First-principles data

Task: estimate the r²SCAN result for tetragonal LaPt2O4 [#88].
Answer: photon-energy span of the optically clear window above the lowest-lying plasmon mode 0.00 eV, width of the spectral range with hyperbolic behavior 0.80 eV, chroma √(a*² + b*²) 17, L* 39, a* 4 and color coordinate b* -16